A Zn atom (bonded to 4 O; 3.73 Å from the defect) at an O vacancy holding two H (charge 0; as two H on metals; the missing O was bonded to 2 In and 1 Ga; nearest metals Ga at 1.8 Å, In at 2.3 Å, In at 2.4 Å, Ga at 3.2 Å and Ga at 3.4 Å) in low-density a-InGaZnO4 (ρ = 5.24 g/cm³) was studied in LAK on r²SCAN geometries (remark: such values missed their lab check; a learned potential made the glass), where its ⁶⁷Zn quadrupole coupling constant (C_Q) equals 25.6 MHz.